Crystal  Symmetry  Functional  Result
Ga2BiAs  R3m  r²SCAN+rVV10  opaque-surface solar absorptance α_sol 59 %; light transmittance τ_v of a 10 nm layer 32 %; width of the hyperbolic region 0.00 eV; interband ε_2 averaged over 800–2500 nm 6.2
RuSeS  Pmn21  r²SCAN  atomic volume 17 Å^3/atom
Ag6Cu6S12Sb4Se  I-43m, no. 217  r²SCAN  V_zz at the Sb nucleus -22.6 ×10²¹ V/m²; asymmetry parameter of the electric field gradient at Sb 0.00; absolute value of eQV_zz/h at the antimony nucleus 296 MHz; highest-frequency Sb NQR line 88.9 MHz; V_zz at the Se nucleus 0.00 ×10²¹ V/m²; V_zz at the S nucleus 10.4 ×10²¹ V/m²
ordered Cd0.5Zn0.5S  Pna21, no. 33  r²SCAN  elastic stiffness constant C44 21.6 GPa; elastic stiffness constant C55 20.4 GPa; elastic stiffness constant C66 24.2 GPa
CdDy2Ge2  P4/mbm, no. 127  r²SCAN  CIE 1976 lightness 76; CIE a* -2; b* value 0.00; metric chroma C*_ab 2
I10La6Tc  P-1, no. 2  r²SCAN+rVV10  mean atoms-in-molecules (AIM) charge on La 1.51 e; mean atoms-in-molecules (AIM) charge on Tc -2.21 e; mean atoms-in-molecules (AIM) charge on I -0.69 e
Be3LaP3  Pnma, no. 62  r²SCAN  mean Bader atomic volume of lanthanum 20.5 Å^3; mean Bader atomic volume of beryllium 2.4 Å^3; mean Bader atomic volume of phosphorus 28.9 Å^3
Ca2Rh4SnGe3  P-4m2  r²SCAN  atomic volume 19 Å^3/atom
Fe4Pd3Pt2  C2/m  r²SCAN  mean Bader atomic volume of iron 10.6 Å^3; mean Bader atomic volume of palladium 15.5 Å^3; mean Bader atomic volume of platinum 18.3 Å^3
Tl2CaPaTe4  P2/m  r²SCAN+rVV10  mean atoms-in-molecules (AIM) charge on Tl 0.49 e; mean atoms-in-molecules (AIM) charge on Ca 1.46 e; mean atoms-in-molecules (AIM) charge on Pa 1.87 e; mean atoms-in-molecules (AIM) charge on Te -1.08 e
AlBiNi2Zr2  I-42d, no. 122  r²SCAN  bulk modulus divided by modulus of rigidity 1.65; longitudinal wave velocity 5.32 km/s; transverse acoustic velocity 3.08 km/s; mean sound velocity v_m 3.42 km/s; T_D 383 K; minimum lattice thermal conductivity 0.90 W/mK
half-Heusler AuScSn  F-43m, no. 216  r²SCAN shifted to the HSE06 gap  refractive index in the long-wavelength limit 4.14; electronic part of the relative permittivity (ε_el) 17.1; refractive index n (λ = 589 nm) 5.66; direct absorption onset at α = 1 μm⁻¹ 1.68 eV; theoretical blueshift of the absorption onset from the bandgap 1.37 eV; direct absorption onset at α = 10 μm⁻¹ 1.69 eV